Relaxed structures from a DFT study of interstitial O near the interface of amorphous HfO2 on amorphous InGaZnO4

They can include metastable forms and reference structures, such as a clean host or a free molecule. Learned potentials proposed many of the starting structures, and made any amorphous part.

A periodic cell (Ga40Hf80In40O321Zn40), relaxed in HSE06:
521
Lattice="11 11 0 -11 11 0 0 0 26.3517" pbc="T T T"
O -3.101 12.059 0.032
O 7.856 12.05 0.048
O -4.917 8.377 0.113
O 6.038 8.454 0.112
In -9.249 9.37 0.19
In 1.709 9.334 0.257
O 4.361 16.737 0.429
O -5.738 11.027 0.451
O 5.151 11.128 0.478
O -6.171 15.665 0.642
Ga 0.912 4.356 0.715
O 4.48 6.056 0.749
O -7.561 8.304 0.654
O 3.412 8.294 0.713
Ga 0.826 15.347 0.711
In -1.511 2.18 0.864
O -0.572 5.635 0.92
In -1.428 13.105 0.913
O -0.616 16.655 0.906
Zn -5.789 12.968 0.986
Zn 5.222 13.054 1.008
O 0.184 8.003 1.115
O 0.22 19.007 1.089
O -3.322 9.792 1.534
O 7.678 9.786 1.511
Zn -4.021 7.481 1.611
O -3.801 5.419 1.695
Zn 7.006 7.641 1.663
O -3.746 16.583 1.683
In -6.163 9.57 1.825
In 4.802 9.601 1.799
O -10.226 10.323 1.817
O 0.706 10.333 1.849
O 1.894 5.437 1.949
In -1.302 9.529 1.878
In -9.101 12.058 1.925
In 1.879 12.054 1.909
In -1.264 20.586 1.863
O 0.863 2.907 2.017
Zn -3.739 11.615 2.048
Zn 7.264 11.6 2.047
O 0.722 13.838 1.969
O 1.839 16.366 1.962
Ga -1.995 5.504 2.247
O -7.328 13.134 2.219
O 3.637 13.169 2.209
In 3.629 17.624 2.184
O -2.211 7.45 2.337
O 6.633 13.442 2.348
O -4.406 13.488 2.294
Ga -1.981 16.584 2.302
Ga 0.603 6.748 2.417
Ga 0.654 17.785 2.426
O -2.163 18.536 2.384
Zn -5.012 15.311 2.456
O -1.74 3.654 2.622
In 3.565 6.751 2.568
O 9.27 11.873 2.632
O -1.803 11.957 2.692
O -1.764 14.733 2.652
Zn 2.959 3.802 2.849
O -5.651 7.757 2.78
O -7.789 10.441 2.838
O 3.163 10.449 2.835
O 5.382 7.866 2.87
Zn 2.953 14.811 2.887
Zn 6.192 15.223 2.925
O 1.991 18.83 3.098
O 1.845 7.858 3.196
O -5.128 10.883 3.395
O 5.851 10.882 3.383
O 4.506 4.899 3.497
O 4.504 15.916 3.465
O -0.547 5.914 3.638
Ga -9.386 9.616 3.571
Ga 1.536 9.669 3.597
O -0.495 16.96 3.649
Zn -6.768 11.931 3.737
Zn 4.209 11.931 3.715
In 0.131 3.859 3.8
Zn 8.154 13.462 3.828
Zn -2.966 13.59 3.751
In 0.101 14.861 3.794
O -0.704 9.34 3.94
O -0.598 20.335 3.924
O -9.763 11.631 4.096
O 1.193 11.629 4.105
O -3.338 5.996 4.54
In -1.889 7.618 4.528
O 2.022 4.071 4.565
In -0.842 11.444 4.612
In 10.212 11.406 4.593
O 1.998 15.022 4.573
O -3.263 17.034 4.586
In -1.814 18.651 4.552
In -5.217 7.184 4.745
In 5.887 7.233 4.791
Ga 6.852 10.416 4.823
O 3.708 6.871 4.886
Ga -4.161 10.384 4.856
O -3.731 8.646 4.974
O 7.359 8.71 5.004
O 6.777 14.288 5.022
O 3.677 17.851 4.958
O -0.769 2.651 5.194
O 8.188 11.704 5.222
O -0.747 13.654 5.218
O -4.148 14.204 5.171
O -2.823 11.625 5.286
O -8.933 9.44 5.431
O 2.059 9.463 5.435
O -7.256 12.708 5.424
O 3.738 12.701 5.409
In 3.683 4.836 5.53
In 3.622 15.854 5.547
Ga -3.741 4.822 5.897
Ga -3.719 15.814 5.884
Ga -7.993 8.036 6.14
Ga 3.008 8.042 6.086
In -8.973 11.616 6.094
In 2.006 11.632 6.097
Zn -5.558 13.141 6.099
Zn 5.436 13.166 6.059
O -5.366 5.617 6.309
O -5.041 11.076 6.337
O 5.985 11.099 6.312
O -5.341 16.65 6.284
O -1.08 7.509 6.466
O -0.041 10.757 6.504
O -1.06 18.522 6.5
O -0.034 21.758 6.498
O -6.246 8.474 6.734
O 4.765 8.477 6.685
Zn 0.391 8.805 6.759
Zn 0.405 19.811 6.788
Ga -0.355 3.054 6.946
Ga -0.357 14.059 6.964
Ga -3.259 11.976 7.102
Ga 7.745 11.984 7.08
O 1.84 7.422 7.337
O 0.079 4.768 7.426
O -2.666 4.896 7.398
Ga 4.88 10.151 7.448
O 0.069 15.774 7.45
O -2.68 15.909 7.423
O 1.835 18.443 7.404
O 3.329 4.528 7.547
Ga -6.128 10.142 7.489
O 1.005 1.926 7.604
Ga -1.233 6.093 7.582
O 1.005 12.925 7.617
O 3.29 15.517 7.566
Ga -1.246 17.097 7.601
Zn -5.453 6.964 7.734
Zn 5.541 6.969 7.734
O -7.872 10.702 7.712
O 3.14 10.709 7.695
O 6.48 13.252 7.697
O -1.8 2.175 7.764
O -4.539 13.207 7.762
O -1.803 13.174 7.78
Zn 1.764 5.609 8.056
O -2.553 10.604 8.114
O 8.453 10.602 8.068
Zn 1.744 16.62 8.096
In -0.608 11.382 8.439
In 10.39 11.389 8.434
O -3.823 7.284 8.703
O 7.171 7.303 8.695
O 0.6 9.52 8.833
O 0.583 20.536 8.845
In -3.199 3.46 8.927
In -3.205 14.456 8.932
O 5.743 10.412 9.018
O -5.264 10.393 9.062
Zn 2.026 2.257 9.168
Ga 2.377 9.999 9.247
Zn 2.035 13.262 9.17
Ga 4.206 4.536 9.256
O 4.502 6.442 9.26
O -0.761 6.664 9.328
In -3.448 9.191 9.281
In 7.547 9.211 9.265
Ga -8.635 9.992 9.264
Ga 4.201 15.535 9.255
O 4.504 17.433 9.268
O -0.768 17.669 9.346
Zn 5.504 12.385 9.446
Zn -5.493 12.386 9.464
O -7.073 13.691 9.554
O 3.94 13.687 9.551
O -7.381 8.899 10.022
O 3.624 8.903 10.012
O -4.901 15.491 9.998
O 6.106 15.482 10
O 2.395 5.393 10.095
Ga -0.105 8.32 10.064
O 2.393 16.394 10.115
Ga -0.118 19.328 10.071
O -8.855 11.466 10.284
O 2.157 11.466 10.277
O -3.823 12.967 10.313
O 7.175 12.958 10.285
O -0.899 11.902 10.401
O 10.087 11.905 10.395
In 6.32 6.606 10.547
Ga 3.147 7.133 10.54
O -1.998 3.961 10.61
In -4.682 6.597 10.555
O -1.726 9.008 10.603
O -2.008 14.962 10.624
Ga 3.146 18.131 10.55
O -1.741 20.024 10.598
Ga -1.388 5.688 10.782
Ga -1.389 16.686 10.795
O 1.346 2.753 10.947
O 1.359 13.748 10.953
O 1.383 7.885 11.07
O -4.522 8.767 11.097
O 6.472 8.782 11.083
Ga -6.09 9.838 11.102
Ga 4.899 9.834 11.113
O 1.375 18.895 11.072
O -5.977 11.666 11.302
O 5.03 11.66 11.292
In -2.662 11.682 11.376
In 8.328 11.685 11.379
Ga 1.693 4.41 11.62
O -2.836 6.428 11.615
Zn -10.36 11.607 11.557
Zn 0.655 11.609 11.557
In -7.624 12.848 11.57
In 3.385 12.843 11.573
Ga 1.699 15.404 11.636
O -2.839 17.437 11.616
Zn -4.213 14.367 11.704
Zn 6.778 14.365 11.697
O -0.01 5.214 11.899
O -6.465 6.729 11.875
O 4.535 6.735 11.865
O -0.009 16.202 11.906
O 3.471 3.92 12.155
O 3.48 14.912 12.159
In -1.136 3.25 12.475
In -2.424 8.442 12.538
In -1.136 14.242 12.479
In -2.427 19.454 12.535
O 0.302 9.951 12.569
O 0.277 20.948 12.568
O -6.761 9.418 12.789
O 4.23 9.416 12.795
Ga 4.45 5.229 12.882
O -3.059 13.172 12.906
O 7.931 13.179 12.897
Ga 4.456 16.221 12.891
Ga 1.045 8.318 12.956
O -2.906 10.506 13.009
O 8.085 10.514 13.017
Ga 1.036 19.32 12.955
O -4.824 15.536 13.146
O -0.234 1.564 13.186
O -0.222 12.563 13.191
O 6.177 15.529 13.154
O -8.37 12.019 13.313
O 2.643 12.024 13.322
O -0.626 18.48 13.347
O -0.619 7.485 13.353
O 1.997 17.698 13.447
O 2.001 6.698 13.452
Zn -5.473 8.27 13.504
Zn 5.524 8.274 13.51
O 1.145 3.916 13.586
O 1.156 14.914 13.594
Zn -3.254 5.798 13.719
Zn -3.246 16.809 13.715
O -3.772 7.637 13.837
O 7.227 7.645 13.834
Zn -0.722 10.721 13.948
O -1.618 4.614 13.99
Zn 10.271 10.727 13.954
O -1.618 15.611 13.99
Hf 0.219 5.728 14.128
Zn -7.741 10.324 14.138
Hf 0.22 16.727 14.126
Zn 3.257 10.324 14.151
Hf 1.421 2.122 14.456
Hf 1.427 13.119 14.465
Hf -3.573 11.969 14.626
Hf 7.426 11.979 14.635
O 4.255 5.523 14.709
O 1.841 8.852 14.747
O 4.25 16.517 14.717
O 1.838 19.854 14.738
O -5.341 13.26 15.062
O 5.656 13.264 15.085
Hf 2.981 7.14 15.269
O -6.29 8.204 15.333
O 4.708 8.213 15.334
Hf 2.98 18.139 15.264
O -2.031 10.889 15.384
O 8.967 10.899 15.393
Hf -5.33 15.24 15.379
Hf 5.661 15.241 15.408
O -10.336 11.316 15.514
O 0.668 11.314 15.517
O -3.662 5.195 15.674
O -4.912 10.825 15.712
O 6.09 10.837 15.724
O -2.563 13.357 15.718
O 8.44 13.363 15.725
O -3.658 16.2 15.668
O 1.642 5.664 15.826
O -8.127 13.623 15.824
O 2.873 13.616 15.848
O 1.64 16.666 15.821
O 0.099 2.796 15.928
O -0.8 6.012 15.913
O 0.097 13.788 15.934
O -0.802 17.012 15.909
O -7.657 10.738 16.047
O 3.348 10.738 16.058
Hf -1.821 4.277 16.198
Hf -1.816 15.269 16.191
Hf -6.481 12.261 16.503
Hf 4.517 12.264 16.527
Hf -0.99 1.164 16.582
Hf -0.997 12.155 16.572
Hf -9.695 9.726 16.703
Hf 1.305 9.73 16.715
Hf -5.162 9.036 16.779
Hf 5.834 9.045 16.783
O -3.489 8.044 16.941
O 7.508 8.046 16.935
O 2.398 7.855 17.139
O -0.196 8.252 17.14
O 2.395 18.849 17.132
O -0.197 19.256 17.129
O -5.616 15.288 17.313
O 5.38 15.284 17.343
Hf 0.594 6.401 17.449
Hf 0.595 17.406 17.44
Hf 1.758 3.349 17.459
Hf 1.755 14.344 17.479
O -0.123 15.336 17.647
O -0.128 4.331 17.653
O -0.525 10.596 17.816
O 10.465 10.596 17.816
O -5.909 7.408 17.922
O 5.092 7.413 17.912
O -2.698 4.621 17.966
O -5.155 12.457 18.016
O 5.834 12.471 18.046
O -2.693 15.619 17.956
Hf -1.959 8.741 18.144
Hf -4.247 17.117 18.134
Hf -1.96 19.757 18.133
Hf -4.261 6.105 18.17
O -7.529 13.276 18.229
O -1.669 1.977 18.308
O -8.747 10.237 18.343
O -1.669 12.974 18.294
O 3.458 13.28 18.262
O 2.251 10.257 18.351
O 2.091 5.144 18.544
O -5.898 9.915 18.523
O 5.089 9.924 18.52
O 1.034 1.949 18.605
O -3.041 10.392 18.561
O 7.947 10.395 18.562
O 2.094 16.14 18.552
O 1.022 12.972 18.655
Hf -7.456 8.495 19.023
Hf 3.531 8.499 19.009
Hf -5.776 14.209 19.105
O -2.879 7.177 19.207
Hf 5.197 14.212 19.158
O -2.876 18.183 19.194
Hf -1.185 3.78 19.31
O -0.416 6.115 19.33
Hf -1.177 14.773 19.298
O -0.415 17.127 19.32
Hf -1.332 11.408 19.637
Hf 9.654 11.408 19.642
Hf -8.456 11.83 19.64
O -5.17 5.282 19.711
O 1.662 7.757 19.693
Hf -4.687 11.242 19.735
Hf 6.294 11.252 19.747
Hf 2.541 11.834 19.684
O -5.147 16.288 19.68
O 1.665 18.765 19.69
O -1.015 8.925 19.974
O -1.025 19.951 19.967
O -4.162 13.496 20.133
O 6.818 13.501 20.171
O -6.452 12.264 20.335
Hf 1.377 5.758 20.375
O 4.536 12.272 20.373
Hf 1.368 16.761 20.372
O -2.36 15.772 20.542
O -2.368 4.773 20.559
O 4.257 7.589 20.647
O -8.015 9.926 20.616
O 2.976 9.913 20.62
O -10.492 11.164 20.595
O 0.508 11.158 20.613
O 0.425 4.016 20.707
O -6.746 7.595 20.672
O -1.306 13.19 20.738
O -6.859 14.834 20.707
O 0.411 15.028 20.725
O -1.306 2.19 20.761
O 4.156 14.833 20.802
Hf -1.74 6.692 20.924
O -2.892 11.152 20.917
O 8.089 11.169 20.917
Hf -1.754 17.687 20.909
Hf 0.796 20.119 21.028
Hf 0.788 9.103 21.056
O -8.742 12.987 21.331
O -5.023 9.928 21.447
O 5.971 9.922 21.435
O 2.251 12.997 21.38
Hf 4.679 5.707 21.536
Hf 4.653 16.725 21.603
Hf -3.512 3.558 21.736
Hf -3.484 14.53 21.713
O 0.152 18.029 21.742
O 0.176 7 21.761
Hf 0.377 2.224 21.858
O -3.1 7.829 21.859
Hf 0.361 13.227 21.869
O -3.115 18.821 21.856
O 2.557 5.9 21.988
O 2.53 16.929 21.986
Hf 4.172 9.22 22.248
Hf -6.884 13.318 22.218
O -4.507 5.222 22.293
Hf -6.827 9.248 22.274
Hf 4.096 13.332 22.325
O -4.498 16.205 22.268
Hf -3.121 9.777 22.402
Hf 7.883 9.777 22.382
O 2.091 8.643 22.606
O -0.908 9.528 22.568
O 2.075 19.687 22.602
O -0.953 20.55 22.561
O 4.012 11.218 22.845
O -6.963 11.262 22.839
O -4.839 13.376 22.807
O -2.047 5.657 22.87
O 6.124 13.425 22.878
O -2.076 16.655 22.865
O 4.192 4.254 23.111
O -5.925 7.42 23.106
O 5.074 7.385 23.079
O -2.286 13.874 23.203
O 4.128 15.293 23.222
O -2.354 2.93 23.267
O 0.583 0.812 23.437
Hf 1.519 17.965 23.446
O 0.343 3.38 23.514
Hf 1.574 6.916 23.468
O 0.609 11.816 23.45
O 0.373 14.386 23.524
Hf -3.805 17.735 23.538
Hf -3.744 6.723 23.569
O -2.445 11.113 23.983
O 8.484 11.115 24
O -3.689 8.725 24.13
O 7.221 8.767 24.098
O -7.836 13.184 24.177
O 3.227 13.108 24.298
Hf -1.353 15.405 24.304
Hf -1.331 4.423 24.352
Hf -0.589 10.402 24.358
Hf 10.373 10.419 24.354
O -7.015 9.342 24.524
O 3.945 9.261 24.508
O -4.815 11.169 24.48
Hf -3.71 12.931 24.524
O 0.107 6.008 24.595
O 6.093 11.313 24.578
Hf 7.265 13.005 24.579
O 0.066 17.025 24.581
O 2.951 17.371 24.697
O 2.979 6.268 24.767
O 5.815 5.843 24.912
O -5.111 5.864 24.89
O 0.638 8.615 24.895
Hf 4.097 11.241 24.871
Hf -6.801 11.363 24.853
O 0.613 19.645 24.876
Hf 1.158 2.066 24.993
Hf 4.005 4.113 25.044
Hf 1.173 13.077 24.995
Hf 3.97 15.39 25.183
O -2.484 6.305 25.272
Hf 4.549 7.441 25.33
Hf -6.419 7.469 25.303
O -2.544 17.387 25.261
O -5.63 13.567 25.484
O -2.917 14.644 25.472
O -2.767 3.581 25.638
O 5.539 14.097 25.733
Hf -0.83 7.278 25.847
Hf -3.714 9.993 25.795
Hf 7.272 10.026 25.769
O -0.235 0.811 25.904
O -1.682 9.237 25.883
O -0.206 11.812 25.91
O -0.346 14.36 25.933
Hf -0.842 18.292 25.85
O -1.709 20.247 25.864
O -0.265 3.36 25.958
O 2.241 3.681 25.957
O 2.204 14.716 25.98
O -8.587 11.446 26.094
O 2.364 11.381 26.126
Zn -4.155 4.833 26.24
Zn -3.966 16.071 26.199
